Computed values

Crystal, Symmetry, Functional, Remark, Result
monoclinic ordered Cs0.25K0.25Na2.5As, C2/m, MACE-MPA-0 (machine-learned potential), -, bulk modulus K 17 GPa
rhombohedral Hf2V3Co, R-3m, BEEF-vdW, "doubtful: the average over energy may be far from the value at the Fermi level itself, and can even change the other way", D(E) averaged from about 0.4 eV below to about 0.4 eV above E_F 1.064 states/eV per atom